First-principles data

We ran r2SCAN-D4//ωB97X-D3(BJ) on the gas-phase protolysis Pt(acac)2 + HCl → Pt(acac)Cl + Hacac (Hacac: acetylacetone (enol), acac: acetylacetonate) (remark: the same calculation in ωB97M-V missed its lab check on transition metals' reaction enthalpies) and found that its reaction enthalpy at 298 K is 129.0 kJ/mol.
We ran LAK on r2SCAN geometries on an H atom (neighbours Zn at 1.72 Å (which has 3 O), Zn at 1.82 Å (4 O); nearest O at 2.49 and 2.65 Å) at interstitial H (charge -1; as H on metal; nearest metals Zn at 1.7 Å, Zn at 1.8 Å, Ga at 3.0 Å, Ga at 3.0 Å and Zn at 3.2 Å) in amorphous InGaZnO4 (remark: such values missed their lab check, which had only other elements; a learned potential made the glass; usually not the lowest form at this charge) and found that its quadrupole coupling C_Q of ²H is -0.033 MHz and its field-gradient asymmetry η is 0.85.
When the gas-phase reaction Ni(MeCp)2 + HF → Ni(MeCp)F + MeCpH is calculated with ωB97M-V//PBE0-D3(BJ) (remark: not checked against measurements; the barrier from the reactants' complex may be much higher), the activation enthalpy at 298 K (one step, from separated reactants) is 56.1 kJ/mol, the Gibbs energy of activation at 298 K and 1 bar (one step, from separated reactants) is 96 kJ/mol, the Gibbs energy of activation at 500 K and 1 bar (one step, from separated reactants) is 125 kJ/mol and the Gibbs energy of activation at 700 K and 1 bar (one step, from separated reactants) is 154 kJ/mol.
When AlF3 adsorbed on the bare (111) facet of Cu (undissociated, 1.14 molecules/nm²) is calculated with r2SCAN+rVV10, the deformation energy of the surface is 0.03 eV, the deformation energy of the adsorbate is 0.67 eV, the interaction energy of the deformed adsorbate and surface is -1.91 eV, the nonlocal dispersion term of the adsorption energy is -0.26 eV, the zero-point energy change on adsorption is 0.00 eV and the highest harmonic wavenumber of the adsorbate is 868 cm-1.
We ran r2SCAN with HSE06 band edges on vanadium replacing Ga in beta-gallium oxide (4i Wyckoff site, 6 O neighbours, mean distance 2.00 Å, most favourable growth conditions, Δμ_V = -2.14 eV and Δμ_Ga = -0.69 eV relative to the elemental phases) (remark: not checked against measurements) and found that its formation energy with Fermi level at valence band top (charge +2) is -4.06 eV, its formation energy with Fermi level at valence band top (charge +1) is -2.63 eV, its formation energy with Fermi level at valence band top (charge 0) is 0.08 eV, its formation energy with Fermi level at valence band top (charge -1) is 4.75 eV and its formation energy with Fermi level in mid gap is -0.53 eV.
We ran rev-vdW-DF2//r2SCAN+rVV10 on the etch step (*C)2SiH2 + H(g) → (*C)SiH3 + *C• (H• breaking the Si-C back bond, from the Si side; once the site has reacted with 1 H2) on 4H-SiC(0001), with one H on each top Si atom (0.98 nm² cell) (remark: r2SCAN+rVV10 missed its lab check on barriers; a lower path may exist; on the hexagonally stacked one of this polytype's two terraces; semilocal DFT tends to lower or remove radicals' barriers) and found that its activation barrier (from the adsorbed state) is 0.07 eV, its transition-state energy (relative to the separated reactants) is -0.02 eV and its overall barrier (largest rise from any state to a later one) is 0.07 eV.
We ran rev-vdW-DF2 on SiBrI adsorbed on Si/Ti-terminated C54-TiSi2(131) (axes a < b < c) (remark: a bond is so stretched that an adsorbate may be little more than its pieces; some starts fell apart, so it may be short-lived) and found that its net Bader charge on the adsorbate is -0.88 e, its work function change on adsorption (one adsorbate per 1.11 nm²) is 0.41 eV and its highest harmonic wavenumber of the adsorbate is 378 cm-1.
When a 2-atom nickel cluster supported on hydroxylated α-Al2O3(0001) bearing 15.3 bridging OH per square nanometre (most favorable lying-down configuration) is calculated with r2SCAN+rVV10 (remark: may include a change of the surface itself), the shortest Ni-Ni distance within the cluster is 2.23 Å, the shortest distance to a surface O atom is 1.97 Å, the net Bader charge on the cluster is 0.01 e, the net Hirshfeld spin moment on the cluster is 2.1 μB and the adhesion energy against the free cluster frozen in this shape (positive if bound) is 1.64 eV.
When the V_Ru–Zr_Ru pair in hexagonal close-packed ruthenium (most stable configuration on the diffusion path) is calculated with PBEsol (remark: a rival form or path lies close; this method missed its lab check), the relaxation volume is 2.1 Å³.
When interstitial O in amorphous In-Ga-Zn oxide (In:Ga:Zn = 1:1:2) is calculated with r2SCAN (remark: a learned potential made the glass; not checked against measurements, and a related check on crystals missed), the standard deviation over sites of the transition level (0/-2) is 0.23 eV and the standard deviation over sites of the transition level above valence band (0/-2) is 0.24 eV.
When the reaction AlH3(N(CH3)3)* → AlH2(N(CH3)3)* + H* on Al-terminated RuAl(100) precovered with 2.5 acac per nm² (1.61 nm² cell, acac: acetylacetonate) is calculated with r2SCAN+rVV10//rev-vdW-DF2 (remark: the same calculation in rev-vdW-DF2 missed its lab check on clean surfaces' barriers), the activation barrier from the adsorbed reactant is 0.98 eV and the energy of the transition state relative to the gas-phase reactant is -1.17 eV.
We ran optB88-vdW//rev-vdW-DF2 on CH3NCH(ads) on Mo(110) (remark: the same calculation in rev-vdW-DF2 missed its lab check) and found that its formation energy (against CH4(g), NH3(g) and H2(g)) is 0.52 eV.
We ran r2SCAN on the coincidence interface of Ir(111) with Si-terminated 3C-SiC(111) (commensurate 4:3 interface supercell, rotated 30°, SiC strained 1.9%/1.9%) (remark: an idealized interface) and found that its lowest formation energy of an interfacial Ir vacancy (against bulk Ir) is 1.28 eV and its lowest formation energy of an interfacial Ir interstitial (against bulk Ir) is 3.81 eV.
When the gas-phase ligand exchange Rh(C2H4)2(acac) + Al(CH3)3 → Rh(C2H4)2(CH3) + Al(acac)(CH3)2 (acac: acetylacetonate) is calculated with PW6B95-D3(BJ) on a saddle from the learned potential OrbMol-v2 (remark: not checked against measurements; DFT didn't confirm this saddle; a far lower saddle may exist), the transition-state electronic energy relative to the separated reactants (singlet path, step 1 of 2) is -73.7 kJ/mol.
We ran r2SCAN on the Cl_i defect in monoclinic Al7BN8 [Cm] (chemically ordered alloy) (remark: the guest may have taken a host atom's site; this charge state isn't settled) and found that its distance from the Cl atom to its nearest neighbour, Al (charge +3) is 2.18 Å.
We ran ωB97M-V/C-PCM//B3LYP-D4 on OH⁻-induced rupture of the Si–Cl bond of SiCl2(OH)-Cl in aqueous media (extra explicit waters: 3, etchant: 1 M, mechanism: associative) (remark: this method missed its lab check; the change with temperature is unreliable) and found that its log10 of the Eyring rate per bond in s⁻¹ (80 °C, 1 mol/L of etchant) is 4.2.
When thermal ALD of RhSi on Si-terminated MnP-type RhSi(011) (axes b < a < c) from RhCp(CO)2, then SiH4, then H2 (doses: 10 Pa for 2 s then 100 Pa for 10 s then 100 Pa for 10 s, with 5 s purges) is calculated with a mean-field microkinetic model on rev-vdW-DF2 (worse than guessing on published processes) (remark: this model missed its lab check; the model has no sink for the precursor's carbon, so any that stays limits growth; rests on which adsorbates are assumed to crowd each other; the precursor may go on decomposing, so the real window may end far lower; the film may be impure; the window has gaps), the lowest temperature of the ALD window (scanned from 50 to 400 °C) is 275 °C.
We ran HSE06 on r2SCAN geometries on an In atom (neighbours O at 2.11, 2.11, 2.12, 2.14 and 2.17 Å; nearest metal In at 3.15 Å; 3.03 Å from the defect) at an O vacancy (charge +1; the missing O was bonded to 1 In and 2 Zn; nearest metals Zn at 1.8 Å, In at 1.9 Å, Zn at 1.9 Å, Zn at 2.9 Å and In at 3.0 Å) in amorphous In-Ga-Zn-O (In:Ga:Zn = 1:1:4) (remark: a learned potential made the glass; this form is never the stable one in HSE06) and found that its net s spin on the atom (in its PAW sphere) is -0.001 electrons, its net p spin on the atom (in its PAW sphere) is -0.001 electrons and its net d spin on the atom (in its PAW sphere) is 0.000 electrons.
We ran ωB97M-V without VV10//ωB97X-D3(BJ) on gaseous TiCl2Br (name: bromodichlorotitanium) and found that its dipole moment is 0.02 D.
We ran r2SCAN on HSE06 geometries on interstitial N in HfZrO4 [Pc] (polar orthorhombic phase, Hf and Zr in alternate (001) planes, charge 0, spin 1/2, about C1 symmetry, nucleus: O with 1 N at 1.34 Å, 2 Zr at 2.10 to 2.16 Å and 1 Hf at 2.74 Å, 1.34 Å from the atom with the most spin) and found that its quadrupole coupling eQVzz/h of ¹⁷O is -9.68 MHz and its net spin on the atom (in its Voronoi cell) is 0.183 electrons.
We ran B2GP-PLYP-D3(BJ)//ωB97X-D3(BJ) on gaseous SeH(iPr) (name: hydrido(isopropyl)selenium) (remark: not checked against measurements) and found that its adiabatic ionization energy is 8.58 eV.
When GaN (wurtzite), Yb content 25% of cation sites (unstressed, disorder represented by a single Ga36Yb12N48 quasirandom cell) is calculated with PBEsol (remark: the same calculation in HSE06 missed its lab check; 4f levels left out), the theoretical band gap (counting any defect levels) is 1.93 eV.
We ran r2SCAN on a learned potential's geometries on one hydrogen atom introduced into the amorphous WSi2 structure (averaged over cells) (remark: the chain of hops may not join up in DFT; a learned potential made the glass) and found that its mean hop length along the easiest endless path is 1.5 Å.
When ScF2⁻ formation by electron attachment to gas-phase ScF3 with loss of a neutral fluorine atom is calculated with ωB97M-V//ωB97X-D3(BJ) (remark: not checked against measurements), the thermochemical threshold energy at 0 K is 5.65 eV.
When a polycrystalline L12 Al3Sc interconnect line with a 0.5 nm nonconducting liner (2:1 depth:width trench, 295 K, diffuse surface scattering, grain length = wire width) is calculated with r2SCAN + a Boltzmann-Landauer line model (remark: not checked against measurements; some of the line model's inputs missed their lab checks; the grain boundaries' resistance may depend on the cell), the resistance per length (8 nm wide trench) is 4210 Ω/μm, the resistance per length (10 nm wide trench) is 2110 Ω/μm, the resistance per length (15 nm wide trench) is 630 Ω/μm, the resistance per length (20 nm wide trench) is 277 Ω/μm and the resistance per length (50 nm wide trench) is 24.0 Ω/μm.
When the reaction N-H* + SiMe(NMe2)3 → N-SiMe(NMe2)2* + HNMe2 (first ligand exchange) on NH2/NH-terminated β-Si3N4(0001) (6.0 NH2 nm⁻², 6.0 NH nm⁻²) (surface cell area 1.50 nm²) is calculated with RPBE//r2SCAN+rVV10 (remark: not checked against measurements), the adsorption energy before reaction (negative if bound) is 0.45 eV, the reaction energy (from the separated reactants to the separated products) is 0.48 eV, the reaction energy (from the separated reactants to the adsorbed products, before desorption) is 0.68 eV and the desorption energy of the gaseous product is -0.20 eV.
When gaseous Ru(allyl)2(CO)⁺ (doublet, cation of: bis(allyl)(carbonyl)ruthenium) is calculated with ωB97X-D3(BJ), the Hirshfeld charge on the Ru atom is 0.44 e, the Hirshfeld charge on each allyl ligand is 0.24 e, the Hirshfeld charge on the carbonyl ligand is 0.08 e, the Hirshfeld spin population on the Ru atom is 0.98, the Hirshfeld spin population on each allyl ligand is 0.01 and the Hirshfeld spin population on the carbonyl ligand is 0.00.
When the gas-phase ion-pair formation e⁻ + AsH2I → AsH2⁺ + I⁻ + e⁻ is calculated with ωB97M-V//ωB97X-D3(BJ) (remark: not checked against measurements), the thermochemical threshold energy at 0 K is 8.33 eV.
When the band of the Si-O stretch of O bonded to Ge and Si (mixed with the Ge-O stretch of O bonded to Ge and Si; one mode per cell) at the reacting site after the step O-H* + SiMe3(NMe2) → O-SiMe3* + HNMe2 on Ge(100)-(2×1) with coadsorbed OH and H (one pair per dimer, all OH along one edge of the dimer row) (1.3 nm² supercell) is calculated with PBEsol (remark: not checked against measurements; the product may have lower forms; rough, from few k-points), the infrared intensity (per cell, summed over both in-plane directions) is 210 km/mol.
When orthorhombic Li-Ir compound LiIr3 [Imm2] (geometry optimized at the r²SCAN level, axis convention a < c < b) is calculated with HSE06 + Boltzmann transport with a constant mean free path (remark: not checked against measurements), the transverse orbital magnetoresistance Δρ/ρ (averaged over three axes, with field times mean free path at 100 T nm) is 0.83 %, the transverse orbital magnetoresistance Δρ/ρ (averaged over three axes, with field times mean free path at 1000 T nm) is 27 %, the longitudinal orbital magnetoresistance Δρ/ρ (averaged over three axes, with field times mean free path at 100 T nm) is 0.22 % and the longitudinal orbital magnetoresistance Δρ/ρ (averaged over three axes, with field times mean free path at 1000 T nm) is 6.1 %.
We ran rev-vdW-DF2//r2SCAN+rVV10 on the reaction Ge2H6(g) → GeH3* + GeH3* (dissociative adsorption) at the two atoms of one dimer (bare Ge and bare Ge) on H-precovered Si0.5Ge0.5(001)-(2×1), reaction site excepted, under −2.0% epitaxial strain to match Si (surface cell area 2.36 nm²) (remark: r2SCAN+rVV10 missed its lab check on barriers; one random arrangement of the alloy; other bonds change too; the product isn't quite the equation's) and found that its reverse barrier is 1.12 eV.
We ran r2SCAN ΔSCF on r2SCAN+rVV10 geometries on an S atom (bonded to 2 O) of gaseous sulfur dioxide (SO2) (single molecule in vacuum) and found that its core-level S 2p3/2 binding energy (from the vacuum level, calibrated to one measured line) is 174.75 eV, its core-level S 2p3/2 binding-energy shift (relative to S bonded to 2 H in gaseous H2S) is 4.55 eV, its initial-state part of the S 2p3/2 shift (relative to S bonded to 2 H in gaseous H2S) is 4.24 eV and its final-state (screening) part of the S 2p3/2 shift (relative to S bonded to 2 H in gaseous H2S) is 0.31 eV.